Simulation summary

According to r²SCAN, a (111) film of CmPd3 (slab thickness of about 7 Å) (remark: not the ground state) has a density of states within about 0.2 eV of the Fermi energy of 0.327 states/eV per atom, an electron spin polarization in an energy window around E_F of 19.98 % and a largest single-site spin moment (m_max) of 6.598 μB.
At the r²SCAN level, the (110) NbMo3 surface in No. 225 (thickness t = 4.5 Å) shows a density of states within about 0.2 eV of the Fermi energy of 0.998 states/eV per atom.
According to GGA-PBEsol, the (001) surface of Fe2Ir5Ni2 in C2/m (11.1 Å film) (remark: not the ground state) has a density of states within about 0.2 eV of the Fermi energy of 1.226 states/eV per atom, an electron spin polarization in an energy window around E_F of -0.32 % and a largest single-site spin moment (m_max) of 2.871 μB.
According to r²SCAN, the (010) Fe3PdNi6 surface in No. 11 (thickness t = 8.1 Å) has a density of states within about 0.2 eV of the Fermi energy of 0.732 states/eV per atom, an electron spin polarization in an energy window around E_F of -66.89 % and a largest single-site spin moment (m_max) of 3.279 μB.
At the GGA-PBEsol level, the (100) orthorhombic RuB2 surface (thickness t = 10.0 Å) shows a density of states within about 0.2 eV of the Fermi energy of 0.282 states/eV per atom.
According to GGA-PBEsol, the (100) Sc4TiO4Se4 surface in No. 12 (thickness t = 13.1 Å) has a density of states within about 0.2 eV of the Fermi energy of 0.123 states/eV per atom.
At the r²SCAN level, the (110) IrRhNi2Al4 surface in No. 123 (thickness t = 6.2 Å) (remark: doubtful) shows a density of states within about 0.2 eV of the Fermi energy of 0.469 states/eV per atom.
According to r²SCAN, the (101) surface of Ru2PtAl3 in P4/mmm (5.7 Å film) (remark: doubtful) has a density of states within about 0.2 eV of the Fermi energy of 0.613 states/eV per atom.